Simulation summary

* SrCu$_2$Au$_3$ in P6/mmm, No. 191: DFT-r2SCAN electronic density of states N(E$_F$) with SO coupling 0.44 per eV per atom
* CaGaBi$_2$ in P4/nmm, No. 129: r²SCAN+rVV10 electronic density of states N(E$_F$) with SO coupling 0.40 per eV per atom